trigonal Nb2CoCuSn2 (P3m1), (11-20) face, 8.7 Å film by PET-OMat-S (machine-learned potential) -> surface energy 1.35 J/m²
ZrN (P63/mmc) by DFT-PBEsol -> energy of formation -1.92 eV per atom [measured: ZrN (Fm-3m): formation enthalpy = -87 kcal/mol (298 K)]
BSbO4 (I41/amd), Mo substituting for Sb, 25% Mo by B3LYP -> calculated gap between filled and empty levels 1.935 eV, net spin moment of the cell 0.987 μB, largest spin moment on one atom 0.833 μB
trigonal ordered SnS1.5Se0.5 (P3m1), arsenic dopant on a selenium site, 1 in 4 by PBE+D3(BJ) -> calculated gap between filled and empty levels 0.000 eV
orthorhombic TiSiO4 (Cmmm), (100) face, 12.5 Å film by DFT-PBEsol -> surface energy 0.79 J/m²
monoclinic Mg2Cd2Te3Se (C2) by DFT-PBEsol -> hole mass (harmonic mean over directions) 0.289 m_e, energy of mixing from MgCdTe2 and MgCdSe2 in the I-42d structure 6.470 meV/atom
tetragonal LaOBiTe2 (P4/nmm) by DFT-PBEsol -> volume 28.4 Å³ per atom
B2 NiAl (Pm-3m), (110) face, 12.3 Å film by PET-OMat-S (machine-learned potential) -> surface energy 1.57 J/m²
monoclinic LaYNb2O8 (C2) by HSE06@PBE -> calculated widest gap near the Fermi level 5.552 eV, calculated gap between filled and empty levels 5.552 eV
rhombohedral Li2Pt3SN8 (R-3m) by DFT-PBE -> density of states within about 0.4 eV of the Fermi level 0.581 states/eV per atom
orthorhombic ordered Ge0.375Si0.625 (Pmm2) by DFT-PBEsol -> lattice constant a 3.906 Å, lattice constant b 3.915 Å, lattice constant c 11.04 Å
orthorhombic In4Ga4As3P5 (Amm2) by DFT-PBE -> hole mass (harmonic mean over directions) 0.075 m_e, energy of mixing from InGaAs2 and InGaP2 in the Amm2 structure 4.687 meV/atom
orthorhombic Na2PbO2 (P2_12_12_1), (010) face, 6.8 Å film by DFT-r2SCAN -> ionization potential 3.83 eV
trigonal ScCuS2 (P3m1) by DFT-PBEsol -> lattice constant a 3.702 Å, lattice constant c 5.917 Å, density 4.081 g/cm³, mean distance to the nearest neighbour 2.324 Å, shortest distance between two atoms 2.246 Å [measured: a = 3.729, c = 6.099 Å (trigonal)]
wurtzite AlN (P63mc), (10-10) surface, 8.0 Å film by DFT-PBE -> calculated smallest direct gap 2.691 eV [measured: bulk AlN (wurtzite, P63mc): band gap = 5.9 eV (300 K)]
A-La2O3, (0001) face, 12.1 Å film by DFT-PBE -> electron affinity 1.52 eV [measured: La2O3 (P-3m1): electron affinity = 1.9 eV]
rhombohedral GaP (R-3m), (0001) face, 12.6 Å film by DFT (LDA) -> surface energy 1.67 J/m² [measured: GaP (F-43m): surface energy = 0.94 J/m² ((110) face, fracture energy, fracture experiments)]
monoclinic HgMg4ZnS4Se2 (Cm), bismuth dopant on a sulfur site (site 1 of 4), 1 in 8 by HSEsol -> calculated gap between filled and empty levels 0.713 eV, net spin moment of the cell 1 μB, largest spin moment on one atom 0.487 μB
rock-salt MgO, (110) face, 11.9 Å film by DFT-PBEsol -> surface energy 2.32 J/m² [measured: MgO (Fm-3m): mean surface energy = 0.957 J/m² (surface free energy, from surface enthalpy and entropy, powder heat capacity calorimetry)]
cubic B4P3N (P-43m) by DFT-PBEsol -> bulk modulus 190 GPa
HfSSe (P2/m), sheet, 4 layers by DFT-PBEsol -> calculated band gap 0.35 eV
trigonal CdZn5O6 (P3m1), magnesium dopant on a zinc site (site 3 of 5), 5% Mg by PBE0@PBE -> calculated widest gap near the Fermi level 2.685 eV, calculated gap between filled and empty levels 2.685 eV
trigonal Cd2AsCl (P3m1), (11-20) face, 4.4 Å film by PBEsol+D3(BJ) -> ionization potential 5.52 eV
tetragonal RuFe2Ni (P4/mmm), (110) face, 6.3 Å film by DFT-PBE -> work function 4.85 eV
orthorhombic PtNiGe (Pmmn), (100) face, 5.6 Å film by vdW-DF-C09 -> density of states within about 0.2 eV of the Fermi level 0.578 states/eV per atom
CsCl-type MgAu, (110) face, 16.1 Å film by PBE+D3 (remark: doubtful: it includes the strain energy of another functional's geometry) -> surface energy 1.40 J/m²
rhombohedral TiW2B6 (R-3m), neutral tungsten-site vacancy, 36-atom cell, from the pure elements by r²SCAN+SOC (remark: doubtful: it includes the strain energy of another functional's geometry) -> defect formation energy -0.92 eV
PtNi2 (P-3m1) by DFT-r2SCAN -> density of states within about 0.4 eV of the Fermi level 1.174 states/eV per atom, spin polarisation near the Fermi level -72.39 %, largest spin moment on one atom 0.857 μB
trigonal CoNiAs2 (P-3m1), (11-20) face, 7.2 Å film by DFT-PBE -> density of states within about 0.2 eV of the Fermi level 0.625 states/eV per atom
hexagonal NbReSi (P-62m), (10-10) face, 11.9 Å film by DFT-r2SCAN -> density of states within about 0.2 eV of the Fermi level 0.445 states/eV per atom
CuSe (Pmmn), sheet, 3 layers by PBE+D3(BJ) -> density of states within about 0.2 eV of the Fermi level 0.431 states/eV per atom
In3GaAs4 (Cm), (010) surface, 6.3 Å film by DFT-PBEsol -> ionization potential 4.94 eV